Simulation summary

* Ni(CH3)Cl adspecies on the Al termination of NiAl(100): rev-vdW-DF2 q_ads (Bader) -2.46 e, ΔΦ (after minus before adsorption) at one adsorbate per 1.0 nm² 0.16 eV, highest harmonic vibrational frequency of the adsorbate 3006 cm-1
* α-quartz GeO2, substitutional Al impurity at the Ge site, net spin 1 μB at charge 0 and 0 μB at charge -1: r2SCAN + one-dimensional multiphonon theory with HSE06 coupling (remark: from an extrapolated curve; near or past the s-wave limit, so it only shows fast capture; depends on where the coupling is taken; such values missed their lab check badly, and real capture can be far faster) σ_p (direct multiphonon, 300 K, q = -1) 3e-13 cm²
* BeSe in F-43m, in shear on (111) along [-1-12], other stresses relaxed: DFT (PBEsol) (remark: the same calculation in r2SCAN missed its lab check) ideal shear strength (first maximum of the true stress) 14.3 GPa
* 4H-SiC, complex of F at an interstitial site and a substitutional Sc impurity at the Si site, in its lowest form at each charge: hybrid DFT (HSE06) (remark: not checked against measurements) trace of the relaxation volume tensor for q = -2, E_F at the VBM 17.9 Å3, relaxation volume in charge state -2 with the Fermi level at the conduction band minimum 17.1 Å3, dE_f/dε_∥ ((001) biaxial strain, tension positive, charge state -2, E_F = E_VBM) -480 meV/%, strain sensitivity of the defect formation energy under [100] uniaxial tensile stress, signed minimum over orientations (q = -2, Fermi level at VBM) -235 meV/%, maximum strain derivative of the defect formation energy over orientations, uniaxial tension along [100], charge state -2, Fermi level at the VBM -167 meV/%